DFT (PBEsol) run on ScIn2Cu3O6 (space group C2/m) (remark: doubtful) finished: hole mass (harmonic mean over directions) = 2.953 m_e
DFT (PBEsol) run on CdMg₃O₄ (space group #6) finished: hole mass (harmonic mean over directions) = 1.194 m_e, shear modulus (Hill average) = 37.40 GPa, Young's modulus (Hill average) = 101.3 GPa, highest zone-centre vibration of the computed cell = 586.0 cm⁻¹, Poisson's ratio (Hill average) = 0.354, longitudinal speed of sound in a polycrystal = 6.430 km/s
DFT (PBE) run on Te₂MoO₉ (space group #164) (remark: doubtful: the gap is so narrow that the bands may be inverted) finished: hole mass (harmonic mean over directions) = 1.281 m_e
optB88-vdW run on MgHg3Zn4S8 (space group R3m) finished: hole mass (harmonic mean over directions) = 0.275 m_e
DFT (PBEsol) run on hexagonal MoTe₂, 2D form, 1 layer finished: hole mass (harmonic mean over directions) = 0.684 m_e
DFT (PBE) run on AlInPSb (space group #8) finished: hole mass (harmonic mean over directions) = 0.123 m_e, shear modulus (Hill average) = 29.78 GPa, Young's modulus (Hill average) = 75.46 GPa, highest zone-centre vibration of the computed cell = 398.2 cm⁻¹, energy of mixing from In2PSb and Al2PSb in the Cm structure = 18.87 meV/atom, Poisson's ratio (Hill average) = 0.267
DFT (PBE) run on CaZnHf2O4F4 (space group Cm) (remark: doubtful) finished: hole mass (harmonic mean over directions) = 3.624 m_e
r2SCAN meta-GGA run on AgMg₂GaS₄ (space group #31) (remark: doubtful) finished: hole mass (harmonic mean over directions) = 1.727 m_e
r2SCAN meta-GGA run on BaSr₄Ta₂Nb₂O₁₅ (space group #156) finished: hole mass (harmonic mean over directions) = 1.480 m_e
r2SCAN+D3(BJ) run on Hf₃SSe₅ (space group #146), 2D form, 2 layers finished: hole mass (harmonic mean over directions) = 0.213 m_e
PBE+D3(BJ) run on Bi₂S₂BrCl (space group #31) finished: hole mass (harmonic mean over directions) = 0.765 m_e, energy of mixing from BiSBr and BiSCl in the Pnma structure = 1.777 meV/atom
DFT-LDA run on 1T-SnS₂, 2D form, 5 layers finished: hole mass (harmonic mean over directions) = 1.878 m_e